the gas-phase reaction HfCp2Cl2 + cyclo[NHSiH2NHSiH2] → Hf(NHSiH2NHSiH2Cl)Cp2Cl (second reactant: a molecular model of a silazane ring of two Si; surface modeled: silicon nitride) was studied in PBE0-D3(BJ)//ωB97X-D3(BJ) (remark: not checked against measurements; a structure keeps a stray imaginary mode), where its enthalpic barrier at 298 K from infinitely separated reactants along the singlet reaction path equals 8.7 kJ mol⁻¹.
the gas-phase reaction Ta(NtBu)(NEt2)3 + H2 → Ta(NtBu)H(NEt2)2 + HNEt2 was studied in ωB97M-V//PBE0-D3(BJ) (remark: not checked against measurements), where its Δ‡H (one step, 298 K, from separated reactants) equals 110.8 kJ mol⁻¹, its single-step Gibbs energy of the transition state relative to separated reactants at 298 K and 1 bar equals 149 kJ mol⁻¹, its single-step Gibbs energy of the transition state relative to separated reactants at 500 K and 1 bar equals 175 kJ mol⁻¹ and its single-step Gibbs energy of the transition state relative to separated reactants at 700 K and 1 bar equals 203 kJ mol⁻¹.
the gas-phase abstraction Al(CH3)3 + OH → Al(CH2)(CH3)2 + H2O was studied in r2SCAN-D4//ωB97X-D3(BJ) (remark: the same calculation in ωB97M-V missed its lab check on activation energies; the saddle lies below the separated products), where its enthalpic barrier at 298 K from infinitely separated reactants along the doublet reaction path equals -130.1 kJ mol⁻¹.
Within ωB97M-V//PBE0-D3(BJ), the gas-phase reaction Hf(NHtBu)(NMe2)3 → Hf(NH2)(NMe2)3 + Me2C=CH2 (remark: not checked against measurements) is found to have a single-step barrier height in enthalpy at 298 K of 290.1 kJ mol⁻¹, an activation Gibbs energy ΔG‡ at 298 K and 1 bar for a single step of 291 kJ mol⁻¹, an activation Gibbs energy ΔG‡ at 500 K and 1 bar for a single step of 291 kJ mol⁻¹ and an activation Gibbs energy ΔG‡ at 700 K and 1 bar for a single step of 292 kJ mol⁻¹.
the bimolecular gas-phase abstraction step OH + Ga(C2H5)3 → H2O + Ga(C2H4)(C2H5)2 was studied in PBE0-D3(BJ)//ωB97X-D3(BJ) (remark: the same calculation in ωB97M-V missed its lab check on activation energies; the saddle lies below the separated products), where its enthalpic barrier at 298 K from infinitely separated reactants along the doublet reaction path equals -129.0 kJ mol⁻¹.
Within PBE0-D3(BJ)//ωB97X-D3(BJ), the gas-phase ligand exchange Pt(MeCp)(CH3)3 + SiH3N(CH3)2 → Pt(N(CH3)2)(MeCp)(CH3)2 + SiH3CH3 (remark: not checked against measurements) is found to have an enthalpic barrier at 298 K from infinitely separated reactants along the singlet reaction path of 166.3 kJ mol⁻¹.
the gas-phase formation of Sc(HCOO)Cl2 and HCl from ScCl3 and HCOOH by protonolysis was studied in PW6B95-D3(BJ)//ωB97X-D3(BJ) (remark: the same calculation in ωB97M-V missed its lab check on activation energies; the saddle lies below the separated products), where its enthalpic barrier at 298 K from infinitely separated reactants along the singlet reaction path equals -64.8 kJ mol⁻¹.
Within ωB97M(2)//PBE0-D3(BJ), the gas-phase reaction Sn(OiPr)4 → Sn(OH)(OiPr)3 + propene (remark: not checked against measurements) is found to have a single-step barrier height in enthalpy at 298 K of 244.5 kJ mol⁻¹.
the gas-phase reaction ZnH(OEt) → Zn + EtOH was studied in r2SCAN-D4//PBE0-D3(BJ) (remark: not checked against measurements), where its single-step barrier height in enthalpy at 298 K equals 246.1 kJ mol⁻¹.
Within PBE0-D3(BJ)//ωB97X-D3(BJ), the reaction of BBr3 with SiH4 to form BBr2SiH3 and HBr in the gas phase (remark: not checked against measurements) is found to have an enthalpic barrier at 298 K from infinitely separated reactants along the singlet reaction path of 125.7 kJ mol⁻¹.
the gas-phase reaction Sn(OtBu)4 → Sn(OH)(OtBu)3 + Me2C=CH2 was studied in PBE0-D3(BJ) (remark: not checked against measurements), where its single-step barrier height in enthalpy at 298 K equals 226.7 kJ mol⁻¹ and its entropy of activation at 298 K and 1 bar (one step) equals 25 J/(mol K).
Within PBE0-D3(BJ), the gas-phase reaction RuCp2 + NH3 → RuCp(NH2) + CpH (remark: not checked against measurements; the saddle lies below the separated products; the barrier from the reactants' complex may be much higher) is found to have a Δ‡H (one step, 298 K, from separated reactants) of 219.0 kJ mol⁻¹ and a S(TS) − ΣS(separated reactants) at 298 K and 1 bar, one step of -126 J/(mol K).